DFT results

transition-state theory on r2SCAN+rVV10 run on a single Cu adatom at an A step (with a square microfacet), with In in every second site of its edge, of Cu(111) (remark: this method missed its lab check on barriers; the adatom is metastable, as it's lower once it enters or rearranges the surface; the added element's arrangement is assumed; the prefactor is assumed, and may be tenfold off; only a scale, as the barrier is under 3 kT) finished: per-path rate constant for interlayer exchange down the step at 400 °C = 1.1e+11 s⁻¹